DFT results

## pyrrole adsorbed on α-cristobalite SiO2(101) with 4.9 single silanols per nm², undissociated, 0.61 molecules/nm²
r²SCAN+rVV10 results
distortion energy of the surface on adsorption: 0.15 eV
adsorbate preparation energy: 0.01 eV
adsorbate-surface interaction energy E_int at the adsorbed geometry: -0.92 eV
nonlocal dispersion component of E_ads: -0.20 eV

## gaseous FeH(CO)2, name: dicarbonylhydridoiron
PBE0-D3(BJ)//ωB97X-D3(BJ) results
remark: not checked against measurements; a ground state's spin is unsure
vertical ionization energy: 8.01 eV
electron affinity at the fixed neutral geometry: 1.24 eV
adiabatic electron affinity (AEA): 1.71 eV

## amorphous In-Ga-Zn oxide (In:Ga:Zn = 2:2:1), In atom (bonded to 6 O at 2.07 to 2.39 Å), defect-free, quenched sample 1
r²SCAN with semicore states results
remark: such values missed their lab check, which had only other elements; a learned potential made the glass; the sign means little, as η is near 1
QCC C_Q for In-115: -293 MHz

## a-Al2O3 (7.2 OH/nm²), reaction [C5H7O2]* + MoO2Cl2 → Cl* + [C5H7O2]MoO2Cl* at a full inhibitor layer of acetylacetone (enol) (bound by Hacac + OH* → C5H7O2* + H2O; 3.6 per nm²), surface cell area 1.11 nm², p = 10 Pa
transition-state theory on r²SCAN+rVV10 results
remark: not checked against measurements; a product has no bond to the surface, and might desorb; from a constrained structure, not a true saddle; one patch of a glass that a learned potential made; the product can fall back, so it assumes a further step that takes 1 s; the slab has a lower form; with estimated vibrations
log10 of the site-normalised net rate (s⁻¹) at 250 °C, parallel reactions not considered: -8.0
log10 of the site-normalised net rate (s⁻¹) at 400 °C, parallel reactions not considered: -6.4
log10 of the site-normalised net rate (s⁻¹) at 550 °C, parallel reactions not considered: -6.4

## amorphous oxide with a metal composition of In:Ga:Zn = 1:2:1, O atom (neighbours Ga at 1.93 Å (which has 4 O), Ga at 2.02 Å (4 O), Zn at 2.07 Å (5 O), In at 2.30 Å (5 O); 2.9 Å from the defect) at an O vacancy (charge +2; the missing O was bonded to 2 Ga and 1 Zn; nearest metals Zn at 2.2 Å, Ga at 2.3 Å, Ga at 2.6 Å, Zn at 3.3 Å and Zn at 3.5 Å)
r²SCAN ΔSCF results
remark: not checked against measurements; a learned potential made the glass; without the cell's charged background, about 0.2 eV higher per unit of positive charge
O 1s core-level binding energy shift relative to the O average in the defect-free film: 0.68 eV

## Al(N(CH3)2)2(acac) adsorbed on Al-terminated θ-CuAl2(001), acac: acetylacetonate
optB88-vdW//rev-vdW-DF2 results
remark: the same calculation in rev-vdW-DF2 missed its lab check on binding energies
Gibbs free energy change on adsorption (harmonic) at 200 °C and 10 Pa: -1.24 eV
Gibbs free energy change on adsorption (harmonic) at 300 °C and 10 Pa: -0.89 eV
Gibbs free energy change on adsorption (harmonic) at 400 °C and 10 Pa: -0.55 eV

## a single Ru adatom on Ta(110) with Pd in a quarter of its top layer
transition-state theory on PBEsol with r²SCAN+rVV10's prefactor results
remark: not checked against measurements; the added element's arrangement is assumed; the prefactor is assumed, and may be tenfold off
adatom-surface atom exchange rate per path at 25 °C: 0.0011 s⁻¹
adatom-surface atom exchange rate per path at 100 °C: 1.3 s⁻¹
adatom-surface atom exchange rate per path at 250 °C: 4300 s⁻¹
adatom-surface atom exchange rate per path at 400 °C: 380000 s⁻¹

## YPd [Cmcm], (100) top surface, current along [001], single crystal with fully diffuse surfaces
r²SCAN + a Boltzmann size-effect model results
remark: not checked against measurements; its bulk resistivity comes from a calculation that missed its lab check
thin-film resistivity at 295 K and 5 nm thickness: 14.9 μΩ-cm
thin-film resistivity at 295 K and 10 nm thickness: 12.9 μΩ-cm
thin-film resistivity at 295 K and 20 nm thickness: 11.8 μΩ-cm

## SiH3N(CH3)2 adsorbed on Si-terminated TaSi2(10-12)
detailed balance with unit sticking on optB88-vdW//rev-vdW-DF2 results
remark: the same calculation in rev-vdW-DF2 missed its lab check on binding energies; some starts fell apart, so it may be short-lived
log10(kd/s⁻¹) for desorption at 200 °C: 3.9
log10(kd/s⁻¹) for desorption at 300 °C: 6.5
log10(kd/s⁻¹) for desorption at 400 °C: 8.3

## gas-phase reaction Mo(NMe2)6 → MoH(NMe2)5 + MeN=CH2
transition-state theory on ωB97M(2)//ωB97M-V results
remark: not checked against measurements
log10 of the high-pressure-limit unimolecular rate constant k∞ in s⁻¹ at 200 °C: -14.7
log10 of the high-pressure-limit unimolecular rate constant k∞ in s⁻¹ at 300 °C: -9.8
log10 of the high-pressure-limit unimolecular rate constant k∞ in s⁻¹ at 400 °C: -6.3

## gaseous HfCpCl3⁻, doublet, anion of: trichloro(cyclopentadienyl)hafnium
ωB97X-D3(BJ) results
center-to-ligand d_min(Hf–C): 2.329 Å
longest Hf–C distance from the central atom to a ligand: 2.528 Å
center-to-ligand d_min(Hf–Cl): 2.432 Å
longest Hf–Cl distance from the central atom to a ligand: 2.469 Å
minimum bond angle θ(Cl–Hf–Cl): 94 °
largest Cl–Hf–Cl bond angle: 104 °

## adsorbed CH3NCH on Si/Ti-terminated Ti5Si3(0001)
optB88-vdW//rev-vdW-DF2 results
remark: the same calculation in rev-vdW-DF2 missed its lab check; the program warned about an electronic state
ΔEf (vs. CH4(g), NH3(g), H2(g)): 0.06 eV

## wurtzite GaN co-doped with Mg (8.33% of cation sites) and Ti (8.33% of cation sites), (0001) layer biaxially strained by 0%, one Ga40Mg4Ti4N48 quasirandom cell, no configurational averaging
r²SCAN+rVV10 results
Q_Bader(Ga), mean: 1.66 e
Q_Bader(Mg), mean: 1.70 e
Q_Bader(Ti), mean: 2.04 e
Q_Bader(N), mean: -1.70 e

## Mn substituting for Ni at the Σ5 (310)[001] symmetric tilt grain boundary in CsCl-type NiAl, one solute atom per 0.78 nm²
RPBE results
remark: not checked against measurements
Rice-Wang ΔW_sep per solute, most favorable free-surface site on either side of the fracture (< 0 embrittling): -0.30 eV

## bare Si0.5Ge0.5(100), with buckled dimers (p(2×2)), etch step (*Ge)2(*SiBr)GeBr → (*Ge)2GeBr2 + *Si (Br moving from its neighbour; once the site has reacted with 1 Br2), 1.22 nm² cell
r²SCAN+rVV10 results
remark: not checked against measurements; one random arrangement of the alloy; other bonds change too
reaction energy (to the product, at the best site found): 2.50 eV

## w-ZnO with 4.17% Si and 4.17% compensating vacancies on the cation sublattice, σ = 0, single SQS configuration, Zn44Si2O48
LDA results
remark: not checked against measurements
electromechanical coupling coefficient k_t²: 7.3 %

## baddeleyite (zirconia), substitutional vanadium impurity at the Zr site, charge +1, atom: O with 1 V at 1.73 Å and 2 Zr at 2.33 to 2.34 Å, 1.7 Å from the defect
r²SCAN ΔSCF results
remark: such values missed their lab check
O 1s core-level shift relative to the same site in the perfect crystal: 0.96 eV
O 1s core-level shift with respect to the site-averaged pristine bulk value: 0.73 eV
initial-state O 1s binding-energy shift with respect to the corresponding site in the pristine crystal: 1.55 eV
final-state term of the O 1s CLS (referenced to the equivalent site in the defect-free bulk): -0.59 eV

## Ta on W's site beside O on Se's site in free-standing monolayer 2H-WSe2
HSE06 results
remark: such values missed their lab check
charge-state transition level (0/-1) referenced to the VBM: 0.60 eV
charge-state transition level (0/-1) under the CBM: 1.48 eV
CTL (0/-1) w.r.t. vacuum: -4.88 eV

## polar Pca2₁ HfO2 containing Ca on 3.12% of cation sites together with compensating O-site vacancies on 1.56% of O sites, Hf31CaO63 SQS (one configuration), (001) film strained biaxially by -2%, collective polarization reversal, o-t-o path
PBEsol results
remark: not checked against measurements
activation barrier for ferroelectric switching: 63.5 meV per formula unit
total energy change on polarization reversal with the dopant configuration frozen: 19.7 meV per formula unit
spontaneous polarization Ps (half the switched charge along c): 55.4 μC cm⁻²

## Ge (Fd-3m) doped with 1.56 at.% substitutional B (6.8×10²⁰ cm⁻³), neutral dopants on a regular lattice, r2SCAN cell of the dopant-free crystal, SOC off, L valley used for the CBM
r2SCAN results
remark: the same calculation in HSE06 missed its lab check
Moss–Burstein shift from rigid-band doping of the pure host to the same hole concentration: 0.637 eV
rigid-band optical mass of the undoped host at the same hole density: 0.287 m_0
ħω_p (unscreened, undoped host in the RBA, equal hole density): 1.81 eV

## gas-phase formation of Co(SiHCl2)(CO)3 and CH3CHCH2 from Co(CH2CHCH2)(CO)3 and SiH2Cl2 by silylation
ωB97X-D3(BJ) results
Co-Si bond length in the first product (bond formed by the reaction): 2.16 Å
Mayer bond order between the newly bonded Co and Si atoms in the first product: 0.91
Hirshfeld charge of Co in the first product: -0.11 e
d(H–C) of the new bond in the second product: 1.10 Å
Mayer bond order of the second product's new hydrogen–carbon bond: 0.96

## wurtzite-type Ga0.75Sc0.25N containing O at 6.25% of anion sites and charge-balancing cation vacancies at 2.08% of cation sites, σ = 0, single SQS configuration, Ga35Sc12N45O3
HSE06 results
remark: not checked against measurements
electromechanical coupling coefficient k_t²: 7.1 %

## a-TiO2 (4.1 OH/nm²), reaction C4H10O3P* + H2O → BuPO3H2 + OH* at a full inhibitor layer of butylphosphonic acid (bound by BuPO3H2 + OH* → PC4H10O3* + H2O; 3.4 per nm²), surface cell area 1.46 nm², p = 10 Pa
transition-state theory on ωB97M-V//r²SCAN+rVV10 results
remark: r2SCAN+rVV10 missed its lab check on layers' densities and losses; an unconfirmed saddle; one patch of a glass that a learned potential made; the loss may only thin the layer; the products lie above the transition state; the saddle covers only an earlier part of the step; the saddle covers only part of the step; the top comes before the co-reactant splits; with estimated vibrations
log10 of the site-normalised net rate (s⁻¹) at 150 °C, parallel reactions not considered: -13.0
log10 of the site-normalised net rate (s⁻¹) at 250 °C, parallel reactions not considered: -10.2
log10 of the site-normalised net rate (s⁻¹) at 350 °C, parallel reactions not considered: -8.2
log10 of the site-normalised net rate (s⁻¹) at 450 °C, parallel reactions not considered: -6.8

## nitrided SiO2 on Si0.75Ge0.25(110) strained to Si, mean line of the regular Si atoms inside the amorphous SiO2 in a stack
PBEsol on HSE06 geometries results
remark: one small model of the interface; the frozen core made Si's shifts 12% too large in test molecules
atom-to-atom standard deviation σ of the Si 2p chemical shift (initial state): 0.16 eV

## amorphous oxide with a metal composition of In:Ga:Zn = 3:1:2, O atom (bonded to 2 Ga and 1 Zn; 2.89 Å from the defect) at interstitial H (charge +1; as a hydroxyl; nearest metals Zn at 2.2 Å, Ga at 2.5 Å, Ga at 2.8 Å, Zn at 2.8 Å and In at 3.0 Å)
LAK on r²SCAN geometries results
remark: such values missed their lab check; a learned potential made the glass
¹⁷O quadrupole coupling constant (C_Q): 5.31 MHz

## rupture of the Si–N linkage upon HF2⁻ attack on Si(NH2)2(OH)–NH2 (a molecular model of silicon nitride) in aqueous media, 1 M etchant, 3 more waters treated explicitly, associative channel, distinct from the lowest-lying path found
LC-ωPBE-D3(BJ)/SMD//B3LYP-D4 results
remark: this method missed its lab check; ωB97M-V's Si-N barriers are far below those from measured etch rates
effective activation Gibbs energy at 25 °C (maximum rise above the lowest preceding minimum, reactants included): 37.3 kJ/mol

## B2 on Al-terminated gamma-TiAl(110)
r²SCAN+rVV10//rev-vdW-DF2 results
remark: the same calculation in rev-vdW-DF2 missed its lab check; the slab's lower magnetic state isn't used
ΔEf [BH3(g)/H2(g) reference]: -1.68 eV

## (111) surface of iridium with 25% of its fcc hollows occupied by oxygen in a 2×2 superstructure, C atom (bonded to 3 H and C; 2.7 Å above the adsorbate-free surface's top heavy atom) of intact adsorbed Ru(EtCp)2, adsorption density 0.98 nm⁻²
PBEsol ΔSCF on r²SCAN+rVV10 geometries results
remark: not checked against measurements; partly dissociated, with a bond stretched by over 18%; the hole is probably overscreened in this small cell
core-level C 1s binding-energy shift (relative to C bonded to 3 H and C in gaseous Ru(EtCp)2, after adding the adsorbate-free surface's work function): 0.00 eV

## bare Mo(110), reaction Ru(EtCp)2 → Ru(EtCp)* + EtCp* (Ru(EtCp)2 = bis(ethylcyclopentadienyl)ruthenium) at a full inhibitor layer of 3-hexyne (bound by hexyne → C6H9* + ½ H2; 3.3 per nm²), 1.54 nm² cell
r²SCAN+rVV10 results
remark: not checked against measurements; from a constrained structure, not a true saddle; the inhibitors move aside, over an unknown barrier
apparent activation energy relative to the separated reactants: 5.52 eV
Ea from the adsorbed state: 6.34 eV
transition-state destabilization by the inhibitor (positive if raised), inhibited minus uninhibited surface at their respective best sites: 8.01 eV

## gas-phase dissociative ionization e⁻ + Zn(NEtMe)2 → Zn(NEtMe) + NEtMe⁺ (rearranged) + 2 e⁻
ωB97M-V//ωB97X-D3(BJ) results
remark: not checked against measurements
thermochemical threshold at 0 K: 8.24 eV

## rutile-based superlattice of TiO2 and GeO2 layered parallel to the (110) plane, 2 and 2 cation planes in turn, stress-free, space group Pmma
HSE06 on r²SCAN+rVV10 geometries results
remark: not checked against measurements
calculated band gap Eg: 3.35 eV

## LaNiSi2 [Cmcm], r2SCAN structure, axes c < a < b
LAK + Boltzmann transport with a constant mean free path results
remark: the same calculation in r2SCAN missed its lab check; so anisotropic that a polycrystal's value can lie far from the mean
apparent charge-carrier density from the modulus of the mean Hall constant at 295 K: 3.29 ×10²² cm⁻³
μH/λ at 295 K (mean free path λ in nm): 1.24 cm²/Vs